cubic ZnS (F-43m) with In on 3.12% of the Zn sites (8.0×10²⁰ cm⁻³), periodic array of neutral dopants, at the undoped r2SCAN lattice, no spin-orbit coupling by TASK on r²SCAN geometries (remark: not checked against measurements) => calculated mean energy of the minority-spin In s level in the gap (above the valence band edge) 3.77 eV, calculated bottom of the minority-spin In s level in the gap (above the valence band edge) 3.56 eV, calculated top of the minority-spin In s level in the gap (above the valence band edge) 3.82 eV, filling of the minority-spin In s level in the gap 0.0 %, share on In of the minority-spin In s level in the gap 48 %